[PET-OMat-S (machine-learned potential)] Ir4Pd in C2/m: lowest q = 0 optical phonon frequency ν_opt (minus sign if imaginary) = 110.9 cm-1
[MEAM (force field)] monoclinic Fe6Mn in #12: lowest q = 0 optical phonon frequency ν_opt (minus sign if imaginary) = 100.0 cm-1
[MACE-MPA-0 (machine-learned potential)] monoclinic magnesium metagermanate in #12: lowest q = 0 optical phonon frequency ν_opt (minus sign if imaginary) = 131.6 cm-1
[PET-MAD-S 1.6 (machine-learned potential)] HfZrCN in P3m1: lowest q = 0 optical phonon frequency ν_opt (minus sign if imaginary) = 151.5 cm-1